Simulation summary

Q: What does DFT (r2SCAN) give for CrNiSi (No. 62) (↑↑↓↓ spin order)?
A: The largest atomic spin magnetic moment is 3.014 μ_B.

Q: What does r2SCAN0 give for Cs3MnO4 (No. 121)?
A: The largest atomic spin magnetic moment is 1.884 μ_B.

Task: estimate the DFT (r2SCAN) result for Y5Mo2O12 (No. 12) (uniaxial [100] strain of -1.5%).
Answer: largest atomic spin magnetic moment 0.331 μ_B, energy difference ΔE with respect to the unstrained lattice 2.288 meV per atom and tension-positive uniaxial stress -3.522 GPa

Task: estimate the HSE06+D3(BJ) result for MnO4 (P2/m) (spins alternating (100) planes).
Answer: largest atomic spin magnetic moment 2.727 μ_B

Q: What does hybrid DFT (HSE06) give for CdMn2SSe2 (No. 44) (with the lattice vectors of CdZn2SSe2)?
A: The largest atomic spin magnetic moment is 4.482 μ_B.

Task: estimate the r2SCANh result for GdCdAsO (No. 129) (-0.8% (001) biaxial strain).
Answer: largest atomic spin magnetic moment 6.783 μ_B

Task: estimate the HSE06+D3(BJ) result for VTiNbS6 (R3).
Answer: largest atomic spin magnetic moment 1.679 μ_B

Q: What does r2SCAN+SOC give for Rb2KRuF6 (No. 225)?
A: The largest atomic spin magnetic moment is 0.821 μ_B and the magnitude of the largest atomic orbital magnetic moment is 0.377 μ_B.

Q: What does HSEsol give for NiAlCl6 (No. 12) ((100) biaxial strain, ε_∥ = +4.5%, ε_⊥ = 0)?
A: The largest atomic spin magnetic moment is 1.012 μ_B.

Task: estimate the DFT (r2SCAN) result for Ba2WCuO6 (No. 139) (+1% (001) biaxial strain).
Answer: largest atomic spin magnetic moment 0.695 μ_B, energy difference ΔE with respect to the unstrained lattice 1.973 meV per atom and mean in-plane normal stress in the tension-positive convention 2.395 GPa

Task: estimate the mBJ result for MnPdO4 (C2/m).
Answer: largest atomic spin magnetic moment 2.561 μ_B

Task: estimate the PBEsol+SOC result for GdCuF6 (No. 166) (with the lattice vectors of LaCuF6).
Answer: largest atomic spin magnetic moment 6.769 μ_B and magnitude of the largest atomic orbital magnetic moment 0.088 μ_B